Computed values

Crystal & System & Functional & Remark & Result \\
\hline
C_O near the a-HfO$_2$/a-In$_3$GaZn$_2$O$_8$ interface & 0.5 Å into the a-In$_3$GaZn$_2$O$_8$ from interface 1 & TASK & one site in one model; a metastable level in HSE06; the glass itself may hold the carrier; includes a wider rearrangement of the stack; the same calculation in HSE06 missed its lab check & defect level (+4/+3) above E$_V$ of a-In$_3$GaZn$_2$O$_8$ 1.91 eV; defect level (+3/+2) above E$_V$ of a-In$_3$GaZn$_2$O$_8$ 0.82 eV; defect level (+1/0) above E$_V$ of a-In$_3$GaZn$_2$O$_8$ 1.87 eV; defect level (0/-1) above E$_V$ of a-In$_3$GaZn$_2$O$_8$ 1.67 eV \\
interstitial O near the interface of amorphous Al2O3 on amorphous In3GaZn2O8 & 6.2 Å into the amorphous In3GaZn2O8 from interface 2, bonded to 1 In + 2 O at charge +2, bonded to 2 In + 1 Zn at charge -2 & TASK & one site in one model; a metastable level in HSE06; the glass itself may hold the carrier; the defect moves or rebonds away from this site; its depth differs with its charge; the same calculation in HSE06 missed its lab check & defect level (0/-1) above E$_V$ of a-In$_3$GaZn$_2$O$_8$ 0.71 eV \\